DFT results

[rev-vdW-DF2] the reaction N2O* → NO* + N* on Mo(110) precovered with 8.9 Cl per nm², 1.12 nm² cell (remark: this method missed its lab check on clean surfaces' barriers; the layer rearranges into a higher form than its reference, and a lower one may exist): reverse activation barrier from the separately adsorbed products = 2.01 eV, energy of the transition state relative to the gas-phase reactant = -0.60 eV
[r²SCAN+rVV10//rev-vdW-DF2] NiCl2* → NiCl* + Cl* on Ni/Si-terminated NiSi(111) with 3.5 preadsorbed N(CH3)2 per nm², slab area 1.16 × 10⁻¹⁴ cm² per cell (remark: the same calculation in rev-vdW-DF2 missed its lab check on clean surfaces' barriers; the layer rearranges into a higher form than its reference, and a lower one may exist): reverse activation barrier from the separately adsorbed products = 1.37 eV, energy of the transition state relative to the gas-phase reactant = -2.65 eV, energy of the transition state less that on the clean surface, both relative to the gas = 1.15 eV